Simulation summary

We ran r²SCAN+rVV10 on F (I4/mmm) and found that its electronic density of states near the Fermi level (within about 0.2 eV) is 0.531 states/eV per atom and its mean Fermi speed is 7.003 10⁵ m/s. When tetragonal SrTaO3 (I4/mcm) is calculated with DFT-PBEsol, the electronic density of states near the Fermi level (within about 0.2 eV) is 0.235 states/eV per atom.